HSE06 on r2SCAN+rVV10 geometries gives C/O co-substituted wurtzite-type AlN with anion fractions x_C = 4.17% and x_O = 4.17% (stress-free, Al48C2N44O2 cell, lowest unconstrained path found for polarization reversal in 48 formula units) (remark: not checked against measurements) a ferroelectric switching energy barrier of 82.0 meV per formula unit.
PBEsol + Landauer transport gives the Si-decorated Σ17 [001](530) symmetric tilt GB of bcc-W (interstitial, 3.42 solute atoms per nm²) (remark: the same calculation in r2SCAN missed its lab check on pure metals' clean boundaries; the solute changed the boundary's structure; the functionals differ widely on the added resistance; may not be converged) a change in specific resistance relative to the clean grain boundary of 0 fΩ m², a resistance-area product of 1.40 fΩ m², an electron reflection coefficient R (mean) of 56.3 % and a G/A (Landauer) of 0.4029 ×10¹⁵ S/m².
DFT (r2SCAN) gives an O atom (bonded to 3 In and 1 Ga; 2.77 Å from the defect) at interstitial H (charge -1; as H on metal; nearest metals Zn at 1.6 Å, In at 2.3 Å, In at 2.6 Å, Zn at 3.7 Å and Ga at 3.7 Å) in amorphous In-Ga-Zn oxide (In:Ga:Zn = 3:1:1) (remark: not checked against measurements; a learned potential made the glass; usually not the lowest form at this charge; includes a lasting rearrangement of the glass; without the cell's charged background, about 0.2 eV higher per unit of positive charge; with the core hole its sign may differ) an initial-state O 1s core-level shift (CLS) from the mean O binding energy in the defect-free film of 0.36 eV and an initial-state O 1s core-level shift (CLS) from the same atom's binding energy in the pristine structure of 0.04 eV.
DD-r2SCAN predicts that a vacancy of Ge next to interstitial F in diamond-cubic Ge (Fd-3m) (net spin 2 μB at charge -1 and 1 μB at charge -2) (remark: the spin is unsure; one vibration describes it poorly; from an extrapolated curve; such barriers missed their lab check, and real ones can be far lower) has a Marcus barrier for valence-band hole capture by the -2 charge state of 0.19 eV.
PBEsol ΔSCF on r2SCAN+rVV10 geometries gives a surface Ti atom (bonded to H and 5 N; 0.1 Å above the adsorbate-free surface's top heavy atom; one of 2 alike) beside the adsorbed product of the step B2H6 → H* + B2H5* (B2H6 dissociates at its B-H bond) on pristine TiN (100) facet (coverage 0.86 per nm²) (remark: its lab check passed, but had no case like this; the product may have lower forms) a Ti 2p3/2 binding energy shift relative to the substrate peak of 0.13 eV.
ωB97M-V/SMD//B3LYP-D4 gives the aqueous oxidation of the Ge-Si bond of GeH2-Si on an edge of a ten-atom cage cut from silicon and capped with H, as on a (100) face, with Si elsewhere (a cluster model of SiGe) by peracetic acid (3 further explicit waters, etchant at 1 mol/L, multistep oxidation) (remark: this method missed its lab check; ωB97M-V's barriers for Ge and SiGe are far above those from measured etch rates) a gas-phase electronic contribution to ΔG‡ at 25 °C of 107.7 kJ mol⁻¹, a continuum solvation component of the Gibbs free energy barrier at 25 °C of -47.4 kJ mol⁻¹, a zero-point vibrational energy (ZPVE) contribution to the Gibbs energy of activation at 25 °C of -2.9 kJ mol⁻¹, a thermal enthalpy component of the free energy barrier at 25 °C of 3.0 kJ mol⁻¹ and an entropic component of the activation free energy (−TΔS, 25 °C) of 50.9 kJ mol⁻¹.
r2SCAN + one-dimensional multiphonon theory with HSE06 coupling gives Mn on Hf's site in HfSiO4 (I41/amd) (net spin 4 μB at charge -1 and 5 μB at charge -2) (remark: other routes probably dominate; depends on where the coupling is taken; such values missed their lab check badly, and real capture can be far faster) a direct non-radiative multiphonon capture cross-section for holes at 300 K, defect initially in charge state -2 of 2.3e-21 cm².
LAK on r2SCAN geometries predicts that the O atom (of those within 4 Å) whose 1s level changes most at an O vacancy holding one H (charge +1) in a-In–Ga–Zn–O with cation ratio In:Ga:Zn = 2:3:1 (remark: such values missed their lab check; a learned potential made the glass; some sites include a lasting rearrangement of the glass) has a mean absolute ¹⁷O NQCC (C_Q) for the 3 sites with a first coordination shell of 2 In and 2 Ga of 2.66 MHz, a mean absolute ¹⁷O NQCC (C_Q) for the 5 sites with a first coordination shell of 1 In and 2 Ga of 5.38 MHz and a mean ¹⁷O abs(C_Q), 4 sites bonded to 1 In, 1 Ga and 1 Zn of 4.54 MHz.
r2SCAN+rVV10 predicts that a neutral Sn atom on Ga's site in unpassivated clean GaSb(110) surface (1.58 nm² cell) has an average length of the bonds to the host lattice formed by tin in the topmost atomic plane of 2.83 Å, an average tin–host bond length (tin in the second atomic layer) of 2.83 Å, an average Sn–host bond length for Sn in the third atomic layer of 2.82 Å, a mean length of the Sn atom's bonds to the host in the fourth atomic layer of 2.81 Å and a mean bond length ⟨d(Sn–host)⟩ for Sn at a site in the 6th atomic layer of 2.83 Å.
HISS gives Ru at the In position in indium phosphide (InP) (net spin 0 μB at charge +1 and 1 μB at charge 0) (remark: from an extrapolated curve; such barriers missed their lab check, and real ones can be far lower) a classical barrier to electron trapping by the defect in charge state +1, from configuration-coordinate curves of 0.41 eV.
r2SCAN + one-dimensional multiphonon theory with HSE06 coupling predicts that B in an interstitial position in cubic diamond (carbon) (net spin 0 μB at charge -1 and 1 μB at charge -2, in a metastable form at charge -1) (remark: the same atoms are lower as another defect; one charge would lose its carrier to a band; such values missed their lab check badly, and real capture can be far faster) has a direct nonradiative multiphonon electron capture cross section at T = 300 K, initial charge state -1 of 6.7e-20 cm².
r2SCAN+rVV10 predicts that an antiparallel bilayer of CdI2-type ZnCl2 on GaS in AbbA BaC stacking (sites lettered from the bottom, anions in capitals, strained to a common lattice) (remark: not checked against measurements) has an energy of the top of the valence band measured from the vacuum level on the upper side, at 0.27 of the distance from Γ to K of -6.420 eV, a fraction of the VBM state localized on layer 1 from the bottom of 97 %, a fraction of the VBM state localized on layer 2 from the bottom of 3 %, a M-point conduction-band minimum (CBM) measured from the upper-surface vacuum level of -3.625 eV, a wavefunction weight on layer 1 from the bottom at the conduction band edge E_c of 99 % and a wavefunction weight on layer 2 from the bottom at the conduction band edge E_c of 1 %.
harmonic transition-state theory on r2SCAN+rVV10//rev-vdW-DF2 predicts that dissociation of adsorbed SiH3CH3 into SiH2CH3* and H* on Si-terminated TaSi2(10-12) bearing 7.9 CH3 per nm² (1.53 nm² cell) (remark: the same calculation in rev-vdW-DF2 missed its lab check on clean surfaces' barriers; the layer has a lower arrangement that the search missed; the surface itself rearranges; counts from the reactant's rearranged layer; the top may be too high, as its layer is in a higher form than the reactant's; only an estimate, as no saddle converged) has a log10 of the reactive sticking coefficient at 300 °C, neglecting site blocking by the layer of -5.2.
r2SCAN+rVV10 gives enolic acetylacetone (acacH) on clean Nb(110) (coverage 0.81 per nm², intact) (remark: at best metastable, as a reacted form is lower in r2SCAN+rVV10) a min. d(C–Nb), adsorbate C to surface Nb of 2.26 Å, a min. d(O–Nb), adsorbate O to surface Nb of 2.18 Å, a largest C-O bond length change, adsorbed minus free molecule of 0.195 Å, a maximum adsorption-induced C–C bond length change of 0.084 Å and a largest O-H bond length change, adsorbed minus free molecule of -0.065 Å.
PBE0-D3(BJ)//ωB97X-D3(BJ) gives the gas-phase dissociative electron attachment e⁻ + SbCl3(OMe2) → SbCl2(OMe2) + Cl⁻ (remark: not checked against measurements) a 0 K thermochemical limit for the reaction of -0.11 eV.
HSE06 on r2SCAN geometries predicts that an O atom (bonded to 1 In, 1 Ga and 1 Zn; to 1 In, 1 Ga and 2 Zn without the defect; 3.47 Å from the defect) at an O vacancy with one H 4.0 Å away (charge +1; as H on metal; the missing O was bonded to 1 In and 2 Zn; the metals nearest to the vacant site are Zn at 1.8 Å, In at 2.2 Å, Zn at 2.3 Å, In at 2.8 Å and Ga at 3.1 Å) in amorphous InGaZnO4 (cooled at 270 K/ps) (remark: such values missed their lab check; a learned potential made the glass; includes a lasting rearrangement of the glass) has a ¹⁷O C_Q of 4.16 MHz.
DFT (r2SCAN) predicts that Be at the Ga position neighboring H in an interstitial position in CuAu-I ordered In0.5Ga0.5As (No. 115) (In and Ga in alternate (001) planes (the real alloy is mostly random), charge 0) (remark: such values missed their lab check, which had only other elements; one k-point can split like atoms by about 0.3 eV) has an initial-state chemical shift of the gallium 2p binding energy for one atom 3.9 Å from the centre of the defect, referenced to the perfect lattice of -0.04 eV, a ΔE_B(In 3d) relative to the perfect crystal (initial state, mean of 2 atoms 4.0 Å from the defect centre) of 0.05 eV, an initial-state chemical shift of the gallium 2p binding energy for one atom 4.1 Å from the centre of the defect, referenced to the perfect lattice of 0.03 eV, an initial-state chemical shift of the indium 3d binding energy for one atom 4.2 Å from the centre of the defect, referenced to the perfect lattice of 0.01 eV, a ΔE_B(In 3d) relative to the perfect crystal (initial state, mean of 2 atoms 4.5 Å from the defect centre) of -0.03 eV and an initial-state chemical shift of the gallium 2p binding energy for one atom 4.5 Å from the centre of the defect, referenced to the perfect lattice of -0.08 eV.
LAK on r2SCAN geometries predicts that a Ga atom (bonded to 4 O; 3.82 Å from the defect) at an O vacancy (charge 0; the missing O was bonded to 1 In, 1 Ga and 1 Zn; nearest metals Ga at 1.6 Å, In at 1.6 Å, Zn at 2.0 Å, In at 3.3 Å and Zn at 3.4 Å) in a-In–Ga–Zn–O with cation ratio In:Ga:Zn = 2:1:2 (remark: such values missed their lab check; a learned potential made the glass) has a quadrupole interaction constant C_Q of the ⁷¹Ga nucleus of 27.9 MHz.
ωB97M-V/C-PCM//B3LYP-D4 predicts that the aqueous oxidation of the Si-H bond of Si-H on the dimer of a nine-atom cage cut from Si(100) and capped with H (a cluster model of silicon) by ClO⁻ (3 further explicit waters, etchant at 1 mol/L, multistep oxidation) (remark: this method missed its lab check) has a G_rel of the reactant complex (RC) at 25 °C, with the infinitely separated reactants set to zero of 37.1 kJ mol⁻¹, a free energy of the Si–O bond-forming transition state TS1 relative to the isolated reactants at 25 °C of 44.0 kJ mol⁻¹, a Gibbs energy of the addition intermediate at 25 °C measured from the isolated reactants of 41.3 kJ mol⁻¹, a ΔG(TS2) relative to separated reactants at 25 °C, H–O forms, Si–H breaks and O–Cl breaks of 87.9 kJ mol⁻¹ and a G(product complex) − G(separated reactants) at 25 °C of -365.5 kJ mol⁻¹.
RPBE//rev-vdW-DF2 predicts that the reaction Ru(Me-amd)2(CO)2* → Ru(Me-amd)(CO)2* + Me-amd* on Ru(10-15) precovered with 5.9 NH per nm² (1.69 nm² cell, Me-amd: N,N'-dimethylacetamidinate) (remark: the layer rearranges into a higher form than its reference, and a lower one may exist; the search may have missed a lower arrangement of the layer; the reactant is unbound in this method, so this means little) has a forward activation barrier from the adsorbed reactant of 0.09 eV.
r2SCAN ΔSCF on r2SCAN+rVV10 geometries gives a C atom (in CH3O; bonded to 3 H and O) of reacted MeOH (split into CH3O (on Si) and H (on C)) on bare (11-20) face of 4H-SiC (coverage 0.93 per nm²) (remark: other products may be lower) a C 1s BE (vs. E_vac of the adsorbate-free surface, one-point calibration to experiment) of 291.08 eV, a C 1s binding energy shift relative to the substrate peak of 3.27 eV, an initial-state component of the C 1s binding energy shift with respect to the substrate line of 1.35 eV and a final-state contribution to the C 1s core-level shift relative to the substrate peak of 1.92 eV.
DFT (LDA) predicts that layered hexagonal (held flat) GaN with Zn on 8.33% of the cation sites and Sn on 8.33% of the cation sites (stress-free, one quasi-random Ga40Zn4Sn4N48 cell) (remark: not checked against measurements) has a relative energy (wurtzite phase = 0) of 421.4 meV per formula unit.
optB88-vdW//rev-vdW-DF2 gives the reaction TiCpCl3* → Ti(cyclo[CCHCHCHCH])Cl3* + H* on Al-terminated Al3Ti(110) precovered with 2.9 CH3CH(CH2)CH3 per nm² (1.4 nm² cell) (remark: the same calculation in rev-vdW-DF2 missed its lab check on clean surfaces' barriers; the layer rearranges into a higher form than its reference, and a lower one may exist; the search may have missed a lower arrangement of the layer) a ΔE_TS relative to the clean surface (gas-phase reference for both) of 0.05 eV.
r2SCAN+rVV10 predicts that the Ru/o-Hf0.5Zr0.5O2/Ru stack in short circuit ((111)-oriented Pca2_1 film, (0001)-oriented metal) (6 cation planes thick, ordered alloy, hcp Ru strained to fit the film, abrupt single-domain model, polarization counted from cubic fluorite, with Ge in place of all the outermost cations at its top interface, polarized away from the top interface, planes counted from the interface that the polarization points away from) (remark: not checked against measurements) has an out-of-plane polar cation–anion displacement in cation layer 1 of 0.07 Å, an out-of-plane polar cation–anion displacement in cation layer 2 of 0.12 Å, an out-of-plane polar cation–anion displacement in cation layer 3 of 0.15 Å, an out-of-plane polar cation–anion displacement in cation layer 4 of 0.15 Å, an out-of-plane polar cation–anion displacement in cation layer 5 of 0.15 Å and an out-of-plane polar cation–anion displacement in cation layer 6 of 0.19 Å.
hybrid DFT (HSE06) predicts that an interface-adjacent H interstitial in the Si3N4/GaN(1-100) heterostructure (1.3 Å into the amorphous Si3N4 from interface 2, bonded to 1 N at charge +1, bonded to 1 Si at charge -1) (remark: one site in one model; the H stays a proton, with its electrons on the stack's own atoms) has a net spin polarization N↑ − N↓ in charge state 0 of 1 μ_B, a d_min of the H atom (bond to N, q = 0) of 1.063 Å, an IAO partial charge on H (charge state 0) of 0.22 e and a max. Hirshfeld spin per atom (Si, q = 0) of 0.30 μ_B.
r2SCAN+rVV10 on r2SCAN geometries predicts that cleavage along the (111) plane of CuBe (No. 221) (with a stepped cut in a cell of 3.78 × 6.54 Å) (remark: not checked against measurements) has an ideal work of separation to form two relaxed surfaces in the most favorable configuration found with r2SCAN of 5.00 J m-2.
HSE06 ΔSCF on r2SCAN+rVV10 geometries predicts that a surface O atom (bonded to Zn, and to C of the adsorbate; accepting an H bond from O; 0.6 Å above the adsorbate-free surface's top heavy atom) beside intact adsorbed acetylacetone (enol) on hydroxylated wz-ZnO(0001) (5.6 μ-OH nm⁻²) (coverage 0.92 per nm²) (remark: the slab has an unscreened polarization field; the slab's own field lowers the top's lines by roughly 0.2 eV against the substrate's; at best metastable, as a reacted form is lower; a bond of the surface opens) has an O 1s BE (vs. E_vac of the adsorbate-free surface, one-point calibration to experiment) of 534.04 eV and an O 1s binding energy shift relative to the substrate peak of 0.93 eV.
r2SCAN with HSE06 band edges predicts that Ca on Ce's site in ceria (CeO2) (Fm-3m) (in the growth that favours it most, with chemical potentials relative to the elements of -5.31 eV for Ca and -8.97 eV for Ce) (remark: not checked against measurements) has a defect formation energy at the valence band maximum (q = +1) of 1.57 eV, a defect formation energy at the valence band maximum (q = 0) of 2.66 eV, a defect formation energy at the valence band maximum (q = -2) of 4.76 eV and a defect formation energy E^f for a mid-gap Fermi level of 1.13 eV.
hybrid DFT (HSE06) predicts that Mg at the Al position neighboring Y at the Al position in aluminum nitride (AlN) (charge 0, spin 1/2, about Cs symmetry, nucleus: N with 4 Al at 1.85 to 1.91 Å, 2.8 Å from the atom with the most spin, mean of 2 alike) has an isotropic part of the nitrogen-14 hyperfine tensor of 2.42 MHz, a ¹⁴N anisotropic hyperfine constant b (A∥ = a + 2b) of 2.63 MHz, a ¹⁴N quadrupole coupling constant e²qQ/h of 0.12 MHz, a quadrupole asymmetry parameter of 0.16, an atomic spin population (Voronoi partitioning) of 0.044 electrons and an atomic s spin population ρ_s (PAW sphere) of 0.002 electrons.
optB88-vdW//rev-vdW-DF2 gives the reaction RhCp(CO)2* + O* → Rh(CO)2* + cyclo[CH(O)CHCHCHCH]* on Rh(100) (remark: this method puts whole depositions too far uphill; an adsorbate's ring lies on the surface, and has nearly left its metal) a reaction energy E_rxn, non-interacting separate adsorbates of -0.12 eV.
RPBE on rescaled r2SCAN geometries gives He in an interstitial position in titanium monosilicide (TiSi) (No. 62) (most stable site, He next to 4 Ti and 2 Si, He taken from He gas) (remark: not checked against measurements) a dissolution energy neglecting zero-point vibrations of 3.95 eV and a ΔE_sol (with r2SCAN ZPE correction) of 4.04 eV.
RPBE//r2SCAN+rVV10 gives the reaction Ga* + 3 F* + N2H4(g) → Ga vacancy + GaF3(N2H4)(g) at a top Ga atom (originally bonded to 5 F) on GaF3(01-12), fivefold site (2.01 nm² cell) (remark: not checked against measurements) an overall reaction energy per atom removed of 0.99 eV.